Relaxed structures from a DFT study of B on Si's site at the C core of the 30° Shockley partial in SiC (F-43m)

They can include metastable forms and reference structures, such as a clean host or a free molecule. Learned potentials proposed many of the starting structures, and made any amorphous part.

The defect in the dipole's cell (BC288Si287, charge +1), relaxed in r2SCAN:
576
Lattice="16.4965 -15.1155 0.7512 15.6266 15.1155 -0.6638 0 0 12.3218" pbc="T T T"
C 9.607 7.226 -0.277
Si 20.338 5.353 -0.165
C 20.323 7.23 -0.171
Si 11.403 7.848 -0.193
Si 22.092 7.867 -0.225
C 11.423 9.746 -0.173
C 16.852 2.197 -0.053
Si 13.268 2.826 -0.095
Si 18.613 2.833 -0.077
C 13.221 4.711 -0.146
C 18.572 4.716 -0.122
Si 15.001 5.338 -0.123
C 14.987 7.225 -0.135
Si 16.767 7.853 -0.129
C 16.775 9.739 -0.106
Si 13.221 10.367 -0.112
Si 18.554 10.367 -0.123
C 18.579 12.252 -0.072
Si 16.934 0.312 0.036
C 13.269 12.261 -0.043
Si 15.072 12.897 -0.022
Si 11.624 0.32 0.058
C 13.5 -2.834 0.175
Si 20.637 -2.193 0.184
C 9.898 -0.285 0.177
C 22.521 -5.335 0.318
C 24.323 -2.761 0.337
Si 9.964 -2.2 0.262
Si 8.254 -4.801 0.374
Si 24.315 -4.691 0.386
C 8.272 -2.978 0.369
C 6.467 -5.384 0.455
Si 4.719 -2.226 0.549
Si 26.153 -2.192 0.637
C 4.755 -0.333 0.66
Si 3.061 0.319 0.743
C 31.684 -0.322 0.841
C 26.313 -0.292 0.923
Si 29.934 0.319 0.888
C 3.236 2.211 0.908
Si 5.055 2.823 0.966
B 8.793 0.437 1.106
Si 26.541 2.905 1.129
C 5.096 4.714 1.051
C 8.76 2.057 1.248
C 26.547 4.768 1.167
Si 6.904 5.309 1.182
Si 8.708 7.863 1.238
C 7.461 -0.411 1.276
C 24.765 2.337 1.264
C 10.511 4.678 1.32
Si 22.992 5.392 1.289
C 22.984 7.257 1.298
Si 24.757 0.527 1.449
Si 10.537 2.771 1.361
Si 21.263 2.854 1.405
C 15.902 4.711 1.426
C 21.235 4.732 1.368
Si 12.303 5.321 1.376
Si 17.675 5.343 1.417
C 12.299 7.217 1.361
C 17.66 7.228 1.407
Si 14.09 7.847 1.402
Si 19.435 7.859 1.38
C 14.106 9.739 1.428
C 19.441 9.743 1.399
Si 15.895 10.368 1.445
C 23.133 -0.3 1.542
C 14.176 2.194 1.47
C 19.515 2.206 1.469
Si 15.946 2.826 1.473
C 15.937 12.26 1.505
Si 17.727 12.896 1.495
C 12.515 -0.326 1.617
C 17.849 -0.317 1.589
Si 14.272 0.309 1.582
Si 19.6 0.323 1.56
C 14.403 -12.902 1.688
Si 16.189 -12.271 1.668
C 16.232 -10.381 1.729
Si 18.019 -9.754 1.74
Si 16.221 -4.719 1.741
C 16.175 -2.833 1.693
Si 12.605 -2.208 1.714
Si 17.943 -2.203 1.688
Si 12.696 -9.732 1.777
C 12.692 -7.855 1.798
C 18.032 -7.863 1.765
Si 14.467 -7.229 1.767
Si 19.82 -7.239 1.799
C 14.447 -5.346 1.757
C 19.813 -5.345 1.782
Si 10.887 -4.73 1.821
Si 21.6 -4.716 1.83
C 10.85 -2.846 1.794
C 21.566 -2.819 1.769
Si 7.405 -2.245 1.848
Si 23.347 -2.176 1.801
C 23.415 -7.892 1.915
Si 9.136 -7.243 1.898
C 9.125 -5.376 1.913
C 25.219 -5.335 1.963
Si 5.59 -4.742 2.009
C 5.621 -2.858 2.037
Si 27.026 -4.735 2.106
Si 5.826 0.292 2.109
C 27.063 -2.834 2.178
Si 28.885 -2.22 2.255
C 2.195 -0.325 2.274
Si 0.448 0.316 2.322
C 29.02 -0.322 2.406
Si 27.3 0.34 2.485
C 5.979 2.159 2.497
C 27.382 2.23 2.64
Si 7.816 2.688 2.739
C 7.817 4.63 2.747
Si 25.663 5.389 2.73
Si 23.877 2.946 2.825
C 23.88 4.792 2.815
Si 9.602 5.303 2.831
C 9.606 7.218 2.803
C 22.158 2.23 2.948
C 13.214 4.701 2.935
Si 20.338 5.355 2.915
C 14.986 7.222 2.945
C 20.323 7.233 2.909
Si 11.401 7.846 2.887
Si 22.093 7.872 2.853
C 11.419 9.748 2.907
C 11.467 2.173 2.952
C 16.853 2.198 3.025
Si 13.254 2.813 2.985
Si 18.613 2.834 3.003
C 18.572 4.717 2.957
Si 14.997 5.333 2.957
Si 16.768 7.853 2.951
C 16.78 9.742 2.974
Si 13.217 10.367 2.969
Si 18.563 10.372 2.956
C 13.259 12.263 3.039
C 18.609 12.263 3.005
C 15.19 -0.321 3.129
C 20.495 -0.31 3.129
Si 11.584 0.3 3.128
Si 16.942 0.312 3.112
Si 22.217 0.349 3.061
Si 15.061 12.896 3.059
C 17.06 -12.904 3.197
Si 13.539 -12.26 3.248
Si 18.858 -12.275 3.208
Si 15.271 -2.206 3.22
C 13.568 -10.374 3.302
C 18.905 -10.384 3.28
Si 20.701 -9.765 3.333
Si 15.35 -9.747 3.279
C 15.355 -7.86 3.303
Si 17.137 -7.234 3.302
C 11.786 -5.36 3.346
C 17.121 -5.346 3.29
Si 13.553 -4.724 3.298
Si 18.902 -4.72 3.306
C 13.511 -2.842 3.252
C 18.857 -2.831 3.253
Si 20.63 -2.198 3.27
C 10.031 -7.866 3.411
C 20.72 -7.867 3.352
Si 11.803 -7.235 3.351
Si 22.516 -7.248 3.427
C 22.521 -5.335 3.398
C 24.326 -2.76 3.416
Si 9.964 -2.272 3.359
C 9.906 -0.443 3.45
C 6.457 -5.37 3.536
Si 8.218 -4.735 3.457
Si 24.316 -4.694 3.468
C 8.187 -2.821 3.463
Si 4.78 -2.232 3.622
Si 26.167 -2.203 3.715
C 4.96 -0.341 3.712
Si 3.155 0.305 3.803
C 31.652 -0.323 3.922
C 26.373 -0.312 4
Si 29.908 0.321 3.977
C 3.26 2.199 3.983
Si 5.072 2.81 4.041
Si 24.752 0.526 4.1
C 5.103 4.707 4.124
Si 26.544 2.908 4.215
C 26.548 4.769 4.249
Si 6.91 5.3 4.25
C 24.777 2.332 4.341
Si 8.708 7.862 4.316
C 8.743 2.108 4.397
C 10.514 4.683 4.404
C 21.231 4.732 4.447
Si 22.988 5.393 4.374
C 12.3 7.218 4.44
C 22.982 7.255 4.375
C 14.178 2.192 4.546
C 19.509 2.205 4.549
Si 10.544 2.783 4.459
Si 21.257 2.854 4.492
C 15.901 4.709 4.505
Si 12.306 5.323 4.458
Si 17.674 5.34 4.497
C 17.656 7.223 4.487
Si 14.09 7.847 4.482
Si 19.43 7.852 4.461
C 14.106 9.739 4.506
C 19.429 9.73 4.483
Si 15.895 10.368 4.522
C 23.189 -0.279 4.623
Si 14.287 0.307 4.648
Si 19.585 0.322 4.649
Si 15.947 2.825 4.552
C 15.937 12.259 4.578
Si 17.727 12.897 4.564
Si 16.183 -12.269 4.749
C 12.541 -0.336 4.678
C 17.837 -0.319 4.671
C 14.394 -12.901 4.77
C 16.228 -10.38 4.81
Si 18.016 -9.751 4.821
C 18.031 -7.861 4.845
Si 14.466 -7.23 4.85
C 14.446 -5.347 4.841
Si 16.219 -4.72 4.824
C 16.172 -2.834 4.776
C 21.573 -2.812 4.849
Si 12.616 -2.22 4.786
Si 17.939 -2.204 4.77
Si 12.695 -9.732 4.86
C 12.691 -7.856 4.882
Si 19.82 -7.237 4.88
C 19.814 -5.342 4.863
Si 10.896 -4.759 4.901
Si 21.602 -4.712 4.911
C 10.875 -2.895 4.874
Si 23.36 -2.162 4.886
Si 8.916 0.26 4.861
C 23.418 -7.898 4.989
Si 9.135 -7.251 4.96
C 9.126 -5.388 4.96
C 25.218 -5.336 5.043
Si 5.574 -4.766 5.102
Si 7.342 -2.297 5.111
Si 27.023 -4.732 5.19
C 5.581 -2.898 5.151
C 27.056 -2.829 5.268
Si 28.876 -2.214 5.341
C 2.203 -0.323 5.316
Si 0.451 0.316 5.376
Si 5.722 0.292 5.369
C 28.99 -0.315 5.5
Si 27.247 0.349 5.597
C 5.953 2.178 5.597
C 7.338 -0.491 5.706
C 27.373 2.234 5.726
C 7.807 4.667 5.837
Si 25.656 5.39 5.813
Si 7.793 2.756 5.853
Si 23.881 2.915 5.906
C 23.879 4.778 5.89
Si 9.604 5.316 5.915
C 9.608 7.225 5.883
Si 22.09 7.861 5.934
C 11.496 2.179 6.037
C 22.154 2.226 6.022
C 13.221 4.708 6.015
C 18.57 4.714 6.038
Si 15.001 5.336 6.038
Si 20.336 5.35 5.997
C 14.986 7.223 6.026
C 20.321 7.226 5.99
Si 11.403 7.85 5.967
Si 16.766 7.85 6.032
C 11.422 9.749 5.986
Si 13.22 10.369 6.048
Si 18.549 10.363 6.037
Si 22.239 0.347 6.13
C 16.851 2.196 6.107
Si 13.268 2.822 6.066
Si 18.612 2.832 6.085
C 16.772 9.737 6.055
C 18.57 12.248 6.088
C 13.266 12.263 6.115
Si 15.069 12.897 6.136
C 15.178 -0.321 6.217
C 20.497 -0.306 6.193
Si 11.67 0.296 6.207
Si 16.935 0.311 6.197
C 17.062 -12.904 6.271
Si 13.531 -12.261 6.332
Si 18.86 -12.276 6.282
C 13.506 -2.84 6.339
C 18.856 -2.831 6.332
Si 15.267 -2.206 6.305
Si 20.628 -2.192 6.347
C 9.981 -0.374 6.309
C 13.566 -10.375 6.385
C 18.906 -10.384 6.355
Si 20.704 -9.768 6.409
Si 15.348 -9.747 6.361
C 15.355 -7.861 6.385
C 20.721 -7.87 6.431
Si 11.8 -7.236 6.438
Si 17.136 -7.234 6.383
C 11.782 -5.363 6.438
C 17.121 -5.346 6.371
Si 13.549 -4.723 6.383
Si 18.901 -4.72 6.386
Si 9.993 -2.264 6.409
C 10.023 -7.855 6.493
Si 22.517 -7.25 6.504
C 22.52 -5.338 6.477
Si 8.254 -4.818 6.532
Si 24.314 -4.691 6.548
C 8.276 -2.998 6.53
C 24.32 -2.764 6.497
C 6.463 -5.392 6.615
Si 4.708 -2.233 6.708
Si 26.148 -2.179 6.806
C 4.734 -0.337 6.818
Si 3.048 0.319 6.901
C 31.677 -0.321 6.995
Si 29.925 0.32 7.048
C 26.296 -0.283 7.098
C 3.235 2.211 7.069
Si 5.056 2.821 7.128
C 5.097 4.714 7.212
Si 26.523 2.901 7.297
C 26.544 4.768 7.33
Si 6.903 5.317 7.339
C 7.366 -0.504 7.432
C 24.75 2.348 7.419
Si 8.708 7.868 7.397
C 8.782 2.143 7.464
Si 10.563 2.807 7.536
C 10.524 4.699 7.483
C 21.234 4.73 7.529
Si 12.312 5.332 7.538
Si 22.991 5.392 7.451
C 12.303 7.225 7.521
C 22.983 7.256 7.457
Si 19.431 7.852 7.541
C 14.179 2.194 7.632
C 19.513 2.205 7.631
Si 15.948 2.825 7.635
Si 21.264 2.85 7.57
C 15.902 4.71 7.587
Si 17.675 5.34 7.578
C 17.657 7.223 7.568
Si 14.092 7.85 7.563
C 14.105 9.742 7.588
C 19.431 9.731 7.56
Si 15.893 10.369 7.605
C 23.089 -0.31 7.665
Si 8.997 0.27 7.744
Si 14.281 0.309 7.749
Si 19.594 0.321 7.723
Si 24.726 0.53 7.748
C 15.933 12.26 7.665
Si 17.721 12.895 7.654
C 14.398 -12.902 7.848
Si 16.186 -12.271 7.828
C 12.529 -0.327 7.788
C 17.843 -0.318 7.752
C 16.23 -10.382 7.89
Si 18.018 -9.754 7.9
Si 12.692 -9.734 7.943
C 18.031 -7.864 7.925
Si 14.466 -7.23 7.931
C 14.447 -5.347 7.922
C 19.811 -5.347 7.942
Si 16.22 -4.719 7.905
C 16.173 -2.834 7.857
C 21.557 -2.825 7.928
Si 12.612 -2.211 7.878
Si 17.941 -2.204 7.851
C 12.691 -7.857 7.965
Si 19.819 -7.24 7.959
Si 10.89 -4.737 7.988
Si 21.597 -4.717 7.989
C 10.859 -2.857 7.96
Si 7.359 -2.306 8.009
Si 23.333 -2.165 7.952
C 23.415 -7.887 8.073
Si 9.136 -7.246 8.06
C 9.126 -5.381 8.075
C 25.22 -5.332 8.123
Si 5.576 -4.763 8.17
C 5.59 -2.893 8.199
Si 27.026 -4.73 8.267
C 27.065 -2.832 8.34
Si 5.794 0.275 8.275
Si 28.886 -2.217 8.416
C 2.187 -0.325 8.433
Si 0.442 0.316 8.481
C 29.029 -0.321 8.566
Si 27.3 0.328 8.653
C 5.985 2.155 8.658
C 27.378 2.227 8.802
Si 7.812 2.75 8.923
C 7.81 4.667 8.915
Si 25.661 5.392 8.894
Si 23.888 2.953 8.99
C 23.877 4.802 8.979
Si 9.605 5.32 8.994
C 9.608 7.228 8.964
Si 11.404 7.852 9.047
Si 22.094 7.87 9.015
C 11.481 2.184 9.12
C 22.164 2.226 9.109
Si 13.264 2.819 9.149
C 13.218 4.707 9.096
C 18.574 4.716 9.119
Si 15 5.336 9.119
Si 20.34 5.353 9.077
C 14.987 7.224 9.106
C 20.324 7.232 9.07
Si 16.768 7.853 9.112
C 16.778 9.741 9.135
C 11.421 9.751 9.068
Si 13.218 10.37 9.13
Si 18.559 10.368 9.117
Si 22.221 0.335 9.215
C 16.855 2.198 9.188
Si 18.615 2.833 9.165
C 13.261 12.264 9.2
C 18.601 12.26 9.166
Si 15.062 12.897 9.22
C 15.187 -0.32 9.3
C 20.489 -0.311 9.29
Si 11.587 0.304 9.298
Si 16.942 0.313 9.279
C 17.057 -12.904 9.356
Si 13.532 -12.263 9.409
Si 18.855 -12.274 9.368
C 18.904 -10.383 9.44
Si 15.349 -9.748 9.441
C 13.51 -2.836 9.42
C 18.856 -2.832 9.414
Si 15.27 -2.204 9.386
Si 20.628 -2.197 9.43
C 9.797 -0.343 9.377
C 13.567 -10.376 9.464
Si 20.7 -9.762 9.493
C 15.355 -7.861 9.465
C 20.721 -7.865 9.512
Si 11.802 -7.228 9.518
Si 17.137 -7.234 9.463
C 11.784 -5.35 9.517
C 17.122 -5.346 9.452
Si 13.552 -4.719 9.464
Si 18.902 -4.721 9.467
Si 9.946 -2.218 9.489
C 10.032 -7.862 9.575
Si 22.516 -7.242 9.587
C 22.522 -5.33 9.557
Si 8.219 -4.734 9.618
Si 24.318 -4.683 9.626
C 8.182 -2.819 9.618
C 24.331 -2.75 9.573
C 6.457 -5.373 9.696
Si 4.768 -2.241 9.783
Si 26.18 -2.19 9.882
C 4.942 -0.347 9.872
Si 3.144 0.305 9.963
C 31.658 -0.323 10.086
Si 29.914 0.319 10.138
Si 24.777 0.529 10.125
C 3.257 2.199 10.142
C 26.42 -0.317 10.194
Si 5.068 2.812 10.198
C 5.101 4.711 10.284
Si 26.541 2.908 10.378
C 26.552 4.773 10.411
Si 6.903 5.319 10.415
C 8.744 2.137 10.55
C 24.784 2.343 10.506
Si 22.992 5.396 10.536
C 22.984 7.26 10.54
Si 8.708 7.868 10.477
Si 10.549 2.801 10.62
Si 21.264 2.853 10.649
C 10.516 4.695 10.564
C 21.235 4.732 10.61
Si 12.309 5.329 10.618
C 12.302 7.223 10.601
C 17.658 7.224 10.648
Si 14.092 7.849 10.643
Si 19.431 7.853 10.621
C 19.43 9.732 10.643
C 14.18 2.196 10.71
C 19.514 2.206 10.713
Si 15.949 2.826 10.714
C 15.902 4.711 10.667
Si 17.675 5.341 10.658
C 14.107 9.741 10.667
Si 15.896 10.369 10.684
C 15.938 12.26 10.741
Si 17.729 12.897 10.728
C 12.511 -0.322 10.847
C 17.843 -0.318 10.838
C 23.205 -0.272 10.777
Si 14.271 0.311 10.816
Si 19.593 0.322 10.811
C 14.395 -12.902 10.929
Si 16.183 -12.269 10.909
C 16.174 -2.833 10.939
Si 12.603 -2.204 10.949
Si 17.941 -2.203 10.933
Si 8.928 0.28 10.948
C 16.229 -10.38 10.971
Si 18.017 -9.751 10.981
Si 12.697 -9.73 11.022
C 12.693 -7.852 11.045
C 18.033 -7.86 11.006
Si 14.468 -7.228 11.011
Si 19.821 -7.236 11.04
C 14.448 -5.345 11.003
C 19.816 -5.341 11.023
Si 16.221 -4.718 10.985
C 10.846 -2.831 11.027
C 21.576 -2.81 11.008
Si 23.363 -2.147 11.037
Si 9.136 -7.241 11.123
C 9.125 -5.374 11.124
Si 10.885 -4.719 11.06
Si 21.604 -4.709 11.07
C 23.415 -7.885 11.153
C 25.219 -5.331 11.203
Si 5.575 -4.764 11.263
C 5.581 -2.896 11.31
Si 7.342 -2.293 11.264
Si 27.026 -4.733 11.352
C 27.063 -2.837 11.432
Si 28.883 -2.214 11.504
C 2.207 -0.322 11.482
Si 0.455 0.316 11.541
Si 5.719 0.298 11.52
C 29.013 -0.317 11.669
Si 27.272 0.341 11.738
C 7.347 -0.474 11.792
C 5.949 2.183 11.752
C 27.383 2.231 11.886
Si 7.784 2.769 12
C 7.803 4.675 11.994
Si 25.659 5.395 11.971
Si 23.894 2.916 12.051
C 23.884 4.779 12.056
Si 9.601 5.316 12.076
C 11.498 2.194 12.193
C 22.165 2.232 12.187
Si 22.262 0.357 12.275
C 17.062 -12.904 12.432
Si 18.86 -12.276 12.443
C 15.173 -0.319 12.376
C 20.519 -0.305 12.362
Si 13.536 -12.262 12.492
C 13.569 -10.375 12.544
C 18.906 -10.384 12.516
Si 15.35 -9.747 12.522
C 15.357 -7.86 12.545
Si 17.138 -7.233 12.544
C 17.124 -5.345 12.532
Si 13.548 -4.717 12.541
Si 18.905 -4.718 12.547
C 18.862 -2.829 12.493
Si 15.264 -2.204 12.464
Si 20.703 -9.767 12.571
C 20.722 -7.868 12.592
Si 11.799 -7.225 12.594
C 11.777 -5.346 12.591
C 10.024 -7.85 12.654
Si 22.516 -7.247 12.669
